When the band of the skeletal bend at CH bonded to two C and Ru (mixed with the skeletal bend at Ru bonded to five C and four Ta; bend of CH bonded to two C and Ru; the higher in wavenumber of 2 such; 2 modes per cell) at the reacting site after the step RuCp2 → Ru(C5H5)* + C5H5* on bare Ta(110) (1.2 nm² cell) is calculated with PBEsol (remark: such values missed their lab check in r2SCAN+rVV10; the product may have lower forms), the intensity-weighted mean harmonic frequency is 802 1/cm.

When the band of the rock of CH3 bonded to Si (mixed with the antisymmetric Si-C stretch of CH3 bonded to Si; the 2nd highest in wavenumber of 3 such; 2 modes per cell) at the reacting site before the step O-SiMe3* + AlMe2(OiPr) → O-AlMe(OiPr)* + SiMe4 (earlier: SiMe3(NMe2) binds at O-H and loses NMe2 as HNMe2) on low-cristobalite SiO2(101) (single-silanol coverage: 4.9 nm⁻²) (in-plane cell area of 1.6 nm²) is calculated with r2SCAN+rVV10 (remark: such values missed their lab check in r2SCAN+rVV10), the intensity-weighted mean harmonic frequency is 763 1/cm and the harmonic wavenumber after deuteration (H → D) is 622 1/cm.

When the band of the twist of CH2 bonded to C and three Ru (one mode per cell) at the reacting site after the step ZnEt2 → ZnEt* + Et* on clean Ru(0001) surface (in-plane cell area of 1.0 nm²) is calculated with PBEsol (remark: such values missed their lab check in r2SCAN+rVV10; the product may have lower forms), the ω_harm is 1380 1/cm.

When the Be(i)-Ca(Ga) associate in wurtzite GaN (charge +1, C1 but nearly Cs symmetry, local vibrational mode: the 2nd highest of 9 found about its light atoms) is calculated with HSE06 at r2SCAN's lattice (remark: further local modes may be missing), the harmonic vibrational wavenumber is 841 1/cm.

When the V(O)-N(O) associate in zircon-type HfO4Si (charge +3, C1 symmetry, local vibrational mode: the highest of 2, an asymmetric O-N-Si stretch, in a phonon gap) is calculated with r2SCAN (remark: its lab check passed, but had no case like this), the harmonic vibrational wavenumber is 772 1/cm, the harmonic frequency ω with nitrogen-15 substituted for the defect's nitrogen-14 atom is 766 1/cm and the ¹⁸O-labelled mode wavenumber in the harmonic approximation (label replacing one ¹⁶O at 1.57 Å from the N of the defect) is 744 1/cm.

When the H(i)-Ti(Hf) associate in m-HfO2 (charge 0, C1 symmetry, local vibrational mode: the 2nd highest of 3, a bend or wag of H across its bond to O) is calculated with HSE06 at r2SCAN's lattice, the harmonic vibrational wavenumber is 988 1/cm.

When the band of the bend of OH bonded to Ga and In (the higher in wavenumber of 2 such; one mode per cell) at the reacting site before the step O-AlCl2* + H2O → O-AlCl(OH)* + HCl (earlier: AlCl3 monomer binds at O-H and loses Cl as HCl) on InGaZnO4 (amorphous, surface OH: 6.9 nm⁻²) (in-plane cell area of 1.2 nm²) is calculated with rev-vdW-DF2 (remark: such values missed their lab check in r2SCAN+rVV10; one small patch, and a learned potential made the glass), the ω_harm is 1073 1/cm.

We ran rev-vdW-DF2 on the band of the Si-H stretch of SiH bonded to Ge and two Si (one mode per cell) beside the reacting site before the step SiHCl3(g) → SiHCl2* + Cl* (at two bonded surface atoms (bare Ge and bare Ge)) on otherwise hydrogen-terminated Si(110) surface (in-plane cell area of 1.3 nm²) and found that its ω_harm is 2049 1/cm.

When the band of the rock of CH3 bonded to Si (the higher in wavenumber of 2 such; 2 modes per cell) at the reacting site after the step SiMe2(NMe2)2 → SiMe2(NMe2)* + NMe2* on clean α-Al2O3(0001) surface (in-plane cell area of 1.4 nm²) is calculated with rev-vdW-DF2 (remark: such values missed their lab check in r2SCAN+rVV10; other bonds also changed, which the equation doesn't show; the product may have lower forms), the intensity-weighted mean harmonic frequency is 846 1/cm.

When the band of the torsion of CH3 bonded to C (mixed with the rock of CH3 bonded to C; skeletal bend at Ru bonded to six C and N; one mode per cell) at the reacting site after the step Ru(dmbd)(CO)3 → Ru(dmbd)(CO)2* + CO (dmbd = 2,3-dimethylbutadiene) on NH2/NH-terminated β-Si3N4(0001) (6.0 NH2 nm⁻², 6.0 NH nm⁻²) (in-plane cell area of 1.5 nm²) is calculated with r2SCAN+rVV10 (remark: such values missed their lab check in r2SCAN+rVV10; the product may have lower forms), the ω_harm is 326 1/cm and the harmonic wavenumber after deuteration (H → D) is 279 1/cm.

We ran r2SCAN+rVV10 on the band of the umbrella of CH3 bonded to Pt (the lower in wavenumber of 2 such; 2 modes per cell) at the reacting site after the step Pt(MeCp)Me3 → C9H15Pt* + H* (Pt(MeCp)Me3 dissociates at a C-H bond of the ring's methyl) on clean Ir(111) surface (in-plane cell area of 1.0 nm²) (remark: such values missed their lab check in r2SCAN+rVV10; the product may have lower forms) and found that its intensity-weighted mean harmonic frequency is 1230 1/cm and its harmonic wavenumber after deuteration (H → D) is 944 1/cm.

When the band of the C-H stretch of CH3 bonded to In and Mo (the lower in wavenumber of 2 such; one mode per cell) at the reacting site after the step InMe3 → InMe2* + Me* on clean Mo(110) surface (in-plane cell area of 1.1 nm²) is calculated with PBEsol (remark: such values missed their lab check in r2SCAN+rVV10; the product may have lower forms), the ω_harm is 2326 1/cm.

We ran PBEsol on the band of the symmetric C-H stretch of CH3 bonded to Si (3 modes per cell) at the reacting site after the step SiMe3(NMe2) → SiMe3* + NMe2* on adsorbate-free monoclinic ZrO2(-111) (in-plane cell area of 1.3 nm²) (remark: such values missed their lab check in r2SCAN+rVV10; the product may have lower forms) and found that its intensity-weighted mean harmonic frequency is 2943 1/cm.

When the P(In)-Cd(In) associate in zincblende InP (F-43m, #216) (charge +1, Cs symmetry, local vibrational mode: the 2nd highest of 9 found about its light atoms) is calculated with RPBE at r2SCAN's lattice (remark: further local modes may be missing), the harmonic vibrational frequency (64-site supercell, single k-point) is 378 1/cm.

When the band of the Si-O stretch of OH bonded to Si (the higher in wavenumber of 2 such; one mode per cell) at the reacting site before the step O-H* + HfCl4 → O-HfCl3* + HCl on fully OH-covered Si-face 4H-SiC(0001) surface (one OH on each surface Si) (in-plane cell area of 1.0 nm²) is calculated with rev-vdW-DF2 (remark: an idealized termination), the ω_harm is 903 1/cm.

We ran rev-vdW-DF2 on the band of the W-O stretch of O bonded to Mo and W (mixed with the Mo-O stretch of O bonded to Mo and W; one mode per cell) at the reacting site after the step MoO2Cl2 → MoO2Cl* + Cl* on clean W(110) surface (in-plane cell area of 1.1 nm²) (remark: such values missed their lab check in r2SCAN+rVV10; the product may have lower forms) and found that its ω_harm is 465 1/cm.

We ran RPBE at r2SCAN's lattice on the O(As)-Be(Ga) associate in cubic AsGa (charge 0, C3v symmetry, local vibrational mode: the 2nd highest of 3, 2-fold degenerate) and found that its harmonic vibrational frequency (64-site supercell, single k-point) is 389 1/cm.

We ran HSE06 at r2SCAN's lattice on the Na(Zn)-F(O) associate in wurtzite OZn (charge 0, Cs symmetry, local vibrational mode: the highest of 2, shared by the defect's F and Na, in a phonon gap) (remark: its lab check passed, but had no case like this) and found that its harmonic vibrational wavenumber is 319 1/cm.